V2ReSi6 (C222) by r2SCAN => formation energy -0.42 eV/atom